First-principles data

Crystal	Space group	System	Functional	Remark	Result
ZrScCu2Si2 (zirconium scandium copper silicide)	P21/m, monoclinic	-	r2SCAN meta-GGA	-	calculated energy band gap 0.00 eV
HgZnSn2Sb4	Fmm2	-	r2SCAN meta-GGA	-	mass density 6.196 g/cm^3; mean nearest-neighbor separation 2.711 Å
Ti-Pb compound Ti5Pb3	Cmmm, orthorhombic	-	r2SCAN meta-GGA	doubtful: the average over energy may be far from the value at the Fermi level itself, and can even change the other way	density of electronic states g(E) within roughly 0.2 eV on either side of the Fermi level 1.058 states/eV per atom
Pt5NiAs (platinum nickel arsenide)	P4/mmm, tetragonal	-	r²SCAN+rVV10	-	net spin moment 0.00 Bohr magnetons per atom
Fe6AlGe	P4/mmm	-	GGA-PBEsol	-	net spin moment 1.65 Bohr magnetons per atom
YCuF6 (yttrium copper fluoride)	R-3, rhombohedral	-	HLE17	doubtful	electron band mass 2.26 m_e
AsBiCd2Rb2	P4mm, tetragonal	-	MVS	-	electron band mass 0.22 m_e
Hg8Te3Se5	Cm	-	r²SCAN+rVV10	-	calculated energy band gap 0.93 eV
double perovskite tricalcium tungstate	-	+1.2% [100] uniaxial strain	MS2	doubtful	harmonic average of the effective mass of holes over crystal directions 4.182 m_e
Ti-Pt-Al compound TiPt3Al5	Imm2, orthorhombic	-	PET-OMAD-S (machine-learned potential)	-	Hill shear modulus 31.49 GPa; VRH Young's modulus 87.59 GPa; Poisson's ratio ν_H in the Hill approximation 0.391; longitudinal sound speed in the polycrystalline material 4.634 km/s; speed of sound (shear waves, polycrystal) 1.961 km/s; Θ_D (elastic) 255.2 K
SbSe2	P-3m1, trigonal	-	DFT-LDA	-	density of electronic states g(E) within roughly 0.2 eV on either side of the Fermi level 0.566 states/eV per atom; average v_F 4.645 10⁵ m/s
Ge2O7Pb2Zn	P-421m, tetragonal	-	HSE06 hybrid DFT	-	calculated minimum direct band gap 3.590 eV; median energy of optical transitions 8.653 eV
BaPdO3	P63/mmc	-	SevenNet-0 (machine-learned potential)	-	average volume per atom 15.4 A^3/atom
La3Sn4Ge2 (lanthanum tin germanide)	C2/m, monoclinic	-	DFT-LDA	-	average volume per atom 26.3 A^3/atom
Hf2SSe5Sn	Cm, monoclinic	-	SCAN+rVV10	doubtful: the gap is so narrow that the bands may be inverted	harmonic average of the effective mass of holes over crystal directions 0.503 m_e
Co5NiSi6 (cobalt nickel silicide)	C2/m, monoclinic	-	MACE-MPA-0 (machine-learned potential)	-	average volume per atom 10.5 A^3/atom